Compound, System, Method, Remark, "log₁₀ of the uptake selectivity ratio, TiN(100) over Si3N4, at 350 °C"
bare (100)-oriented TiN relative to amorphous Si3N4 with surface group densities of 4.3 nm⁻² for NH2 and 4.3 nm⁻² for NH, "initial uptake of (2,4-dimethylpentadienyl)(ethylcyclopentadienyl)ruthenium after the inhibitor 3-hexyne (100 Pa; a full layer wherever it stays), precursor pressure at the surface 10 Pa", transition-state theory on rev-vdW-DF2//r2SCAN+rVV10 (no better than guessing on published processes), "this method missed its lab check on sticking probabilities; first steps on ideal surfaces, not a film's selectivity; one patch of a glass that a learned potential made; the slab has a lower form; this approach missed its lab check on selectivity; uptake on Si3N4 may be too low; uptake on TiN(100) is rough", -30.1